Li3UO4 (I4/mmm) was studied in DFT-r2SCAN (remark: doubtful), where its electron effective mass m* equals 1.64 m₀.